Simulation summary

Within PBEsol, neutral H at an interstitial site in Zn2SrBa [P4/mmm] (32-atom cell, μi = μi(pure element)) is found to have a formation energy of -0.43 eV.

Mg3Pb5S7Se [Cm] was studied in HSE06, where its calculated widest gap near the Fermi level equals 0.457 eV and its calculated gap between filled and empty levels equals 0.457 eV.

Within r2SCAN, Ta5Sb [P2/m] is found to have a lattice constant a of 4.603 Å, a lattice constant b of 3.516 Å, a lattice constant c of 7.083 Å, a density of 15.44 g/cm³, a mean distance to the nearest neighbour of 2.861 Å and a mean distance from Sb to its 14 nearest neighbours of 3.082 Å.

Cr4Fe5 [I4/mmm] was studied in PBEsol (remark: without LO-TO splitting), where its highest zone-center phonon frequency equals 333 cm-1.

Within vdW-DF3-opt2, the (010) face of CaP4 [P21/c] (7.7 Å thin film) is found to have an electron affinity of 3.74 eV.

Within PET-OMat-S+D3(BJ) (machine-learned potential), an Al-on-Ga substitution (next to 1 As and 3 Sb) in Ga3InAs3Sb [P3m1] (site fraction 1/12) is found to have a substitution energy of 0.01 eV.

LiNaCs2Te2 [P-4m2] was studied in r2SCAN, where its shear modulus (Hill average) equals 7.85 GPa, its Young's modulus (Hill average) equals 20.39 GPa, its elastic constant C11 equals 29.84 GPa, its elastic constant C12 equals 8.75 GPa, its elastic constant C13 equals 12.32 GPa and its elastic constant C33 equals 25.15 GPa.

Within HISS, an Al-on-Sn substitution in SnTa3 [Pm-3n] (site fraction 1/16) is found to have a density of states within about 0.4 eV of the Fermi level of 0.719 states/eV per atom.

The (101) surface of Co5Ga4Al [P4/mmm] (11.1 Å film) was studied in LDA, where its density of states within about 0.2 eV of the Fermi level equals 0.883 states/eV per atom and its largest spin moment on one atom equals 1.470 μB.

Within HSE06, Ga4RhLaSi2 [P4/mmm] is found to have a bulk modulus of 101 GPa.

The (110) face of La2AsTe [P4/mmm] (9.4 Å thin film) was studied in AM05 (remark: doubtful), where its work function equals 2.77 eV.

Zn2Ag7Ca3 [R-3m] was studied in SOGGA (remark: doubtful: it includes the strain energy of another functional's geometry), where its formation energy equals -0.22 eV/atom.